First-principles data

gaseous CrMe2, name: dimethylchromium by PBE0-D3(BJ)//ωB97X-D3(BJ) (remark: not checked against measurements) → vertical ionization energy 7.89 eV, IE_ad (rearranged cation structure) 6.30 eV, E(neutral) − E(anion) with both at the neutral equilibrium geometry 0.24 eV, AEA 0.89 eV, vertical electron detachment energy of the anion 1.58 eV
PtTe (R-3m), r2SCAN structure by GGA-PBEsol (remark: without dispersion, so weakly bound layers or chains may lie too far apart) → ballistic conductance per unit area across the (0001) plane 0.511 ×10¹⁵ S/m², ballistic conductance per unit area across the (10-10) plane 0.684 ×10¹⁵ S/m², ballistic conductance per unit area across the (11-20) plane 0.688 ×10¹⁵ S/m², ballistic conductance per unit area across the (10-11) plane 0.681 ×10¹⁵ S/m²
amorphous In-Zn oxide (In:Zn = 1:2), O atom (bonded to 2 In and 2 Zn; 2.95 Å from the defect) at interstitial H (charge -1; as a hydroxyl; nearest metals Zn at 2.4 Å, In at 2.4 Å, In at 2.8 Å, Zn at 3.0 Å and In at 3.0 Å) by LAK on r²SCAN geometries (remark: such values missed their lab check; a learned potential made the glass; it may ionize in a larger cell; metals trap two of the electrons, and in HSE06 such forms are almost never as stable as charge +1; the sign means little, as η is near 1) → ¹⁷O quadrupolar coupling constant C_Q 1.13 MHz
N on O's site in amorphous In-Ga-Zn oxide (In:Ga:Zn = 2:2:1), at an O site originally bonded to Ga at 1.82 Å, Ga at 1.86 Å, Zn at 1.95 Å, Fermi level at the conduction band minimum, against ½N2 and ½O2 by r2SCAN meta-GGA (remark: a learned potential made the glass; not checked against measurements, and a related check on crystals missed; a single hole may be bound too weakly; one site in one model) → formation energy of the defect in the 0 charge state 4.36 eV
InGaZnO4 in the amorphous phase, O atom (bonded to 1 In, 1 Ga and 2 Zn; to 1 In, 1 Ga and 1 Zn without the defect; 2.37 Å from the defect) at an O vacancy holding one H (charge +1; as H on metal; the missing O was bonded to 1 Ga and 2 Zn; nearest metals Zn at 1.9 Å, Zn at 2.1 Å, Ga at 2.1 Å, Zn at 2.8 Å and In at 3.3 Å) by r2SCAN meta-GGA (remark: not checked against measurements; a learned potential made the glass; includes a lasting rearrangement of the glass; without the cell's charged background, about 0.2 eV higher per unit of positive charge; with the core hole its sign may differ) → O 1s BE shift (initial state only) vs. mean O BE of the defect-free film 0.30 eV, O 1s binding energy shift in the initial-state approximation, relative to the same atom without the defect 0.58 eV
amorphous HfO2 with 6.7 F per nm², ligand transfer F* + SiCl2(CH3)2 → Cl* + SiFCl(CH3)2, which hands Cl to a top Hf atom (originally bonded to 5 F and 1 O), 1.19 nm² cell by rev-vdW-DF2//r²SCAN+rVV10 (remark: not checked against measurements; one patch of a glass that a learned potential made; the surface is metastable, as it has a lower form) → pre-reaction adsorption energy, negative for a bound state -0.81 eV, energy of reaction between the separated reactants and the separated products -0.17 eV, reaction energy to the adsorbed products, referenced to the separated reactants, excluding desorption -0.57 eV, energy change on desorption of the gaseous product 0.41 eV
amorphous 1:3:6 indium-gallium-zinc oxide, O atom (bonded to 1 Ga and 3 Zn; 3.28 Å from the defect) at an O vacancy (charge +2; the missing O was bonded to 1 Ga and 3 Zn; nearest metals Ga at 2.1 Å, Zn at 2.4 Å, Zn at 2.4 Å, Zn at 2.6 Å and Zn at 2.9 Å) by r2SCAN meta-GGA (remark: such values missed their lab check; a learned potential made the glass; includes a lasting rearrangement of the glass) → ¹⁷O quadrupolar coupling constant C_Q -4.20 MHz, EFG tensor asymmetry 0.46
bare Ru(0001) surface, O atom (bonded to H and C, and to Ru of the surface; donating an H bond to O) of intact adsorbed acetylacetone (enol), adsorption density 0.99 nm⁻² by RPBE ΔSCF on r²SCAN+rVV10 geometries (remark: not checked against measurements) → core-level O 1s binding-energy shift (relative to O bonded to H and C in gaseous Hacac, after adding the adsorbate-free surface's work function) -1.09 eV
Rh(111) slab with an adatom, reaction Rh* + 2 HCl(g) + 2 CO(g) → RhCl2(CO)2(g) + H2(g) at the added Rh atom (originally bonded to 3 Rh), 1.55 nm² slab cell by r²SCAN+rVV10 (remark: not checked against measurements; r2SCAN+rVV10's magnetism here may be an artefact) → ΔE_overall per atom removed -2.09 eV
α-Al2O3 (surface orientation (0001), no adsorbates), ordered monolayer of the phosphonic acid C2H7O3P (R-PO(OH)2 → RPO3H* + H*, R = ethyl, H* on a surface anion), packing density 2.56 molecules/nm², 1 per supercell by r²SCAN+rVV10 on rev-vdW-DF2 geometries (remark: this kind of calculation missed its lab check; such changes were mostly too negative; protons moved, so the layer isn't quite the equation's product; includes a rearrangement of the surface) → coating-induced vacuum level shift without band bending -0.39 eV
monoclinic ZrO2 (P21/c), vacancy of O, charge +2, on the O site with 3 Zr at 2.05 to 2.16 Å, atom: O with 4 Zr at 2.10 to 2.39 Å, 2.2 Å from the defect by r2SCAN meta-GGA → O Bader charge q (ground state) -1.38 e, Bader charge difference Δq of O (defective minus pristine crystal) -0.02 e
TiN(100) (clean surface), reaction Si(nPr)(OMe)3 → C6H15O3Si* + H* (by C-H scission, with the H going to the surface's N; Si(nPr)(OMe)3 = trimethoxy(propyl)silane), surface cell area 1.16 nm², p = 10 Pa by transition-state theory on rev-vdW-DF2//r²SCAN+rVV10 (remark: this method missed its lab check on sticking probabilities; crowded by its periodic images; with estimated vibrations) → lg(k/s⁻¹) for the reaction starting from the adsorbed state, 250 °C 0.7
the gas-phase addition CrO2Cl2 + NH3 → CrO(NH2)(OH)Cl2 by transition-state theory with Eckart tunneling on ωB97M-V//ωB97X-D3(BJ) (remark: not checked against measurements; may be far slower at low pressure) → log10 of the bimolecular rate constant in cm³/(molecule·s) at 100 °C (high-pressure limit) -33.9, log10 of the bimolecular rate constant in cm³/(molecule·s) at 200 °C (high-pressure limit) -29.7, log10 of the bimolecular rate constant in cm³/(molecule·s) at 300 °C (high-pressure limit) -26.8, log10 of the bimolecular rate constant in cm³/(molecule·s) at 400 °C (high-pressure limit) -24.8
Al2Cl6 on clean Cu(111), molecular adsorbate, areal density 1.14 nm⁻² by r²SCAN+rVV10 (remark: this method missed its lab check; partly dissociated, with a bond stretched by over 18%; at best metastable, as a reacted form is lower in r2SCAN+rVV10) → Ead (negative values indicate attraction to the surface) -1.77 eV
bare Ir(111), H2 adsorbed, 1.02 nm² cell by r²SCAN+rVV10 → nearest-neighbor distance from the molecule's H to surface Ir 3.02 angstrom, net Bader charge on the adsorbed molecule -0.01 e
rutile cell of 8 TiO2 formula units with 1 Ti replaced with Al and 1 H inserted interstitially, (101) epilayer commensurately strained on MoO2, most stable atomic arrangement identified, sp. gr. P1 by GGA-PBEsol (remark: not checked against measurements; for one orientation of the dopants) → E(strained) − E(stress-free) 81.7 meV per formula unit, mean in-plane stress (positive for tension) 8.8 GPa, basal-parameter misfit strain imposed on the film plane (+ tensile, − compressive) 5.64 %, imposed in-plane lattice strain via the c-axis length (+ = tensile) -5.50 %